First-principles data

When the reaction SiH3Cl(g) → SiH2Cl* + H* (dissociative adsorption) at the two atoms of one dimer (bare Si and bare Si) on (2×1)-reconstructed Si(001) slab with the remaining surface sites capped by Cl atoms (2.36 nm² cell) is calculated with HSE06-D3(BJ)//r²SCAN+rVV10 with a ωB97M-V cluster correction (remark: r2SCAN+rVV10 missed its lab check on barriers), the activation energy Ea measured from the adsorbed state is 0.28 eV, the ΔE‡ relative to separated reactants is -0.41 eV and the Ea,rev is 2.09 eV.
When the reaction MeSO3H → O3SMe* + H* (by O-H scission, opening one of the surface's Si-O bonds; MeSO3H = methanesulfonic acid) on methylated a-SiO2 (SiOCH model) with 2.8 Si-CH3 and 1.4 OH per nm² (1.45 nm² cell) is calculated with optB88-vdW//r²SCAN+rVV10 (remark: r2SCAN+rVV10 missed its lab check on barriers; one patch of a glass that a learned potential made; the slab may have a lower form), the activation barrier relative to the adsorbed state is 1.54 eV and the apparent barrier (transition state vs. separated reactants) is 0.44 eV.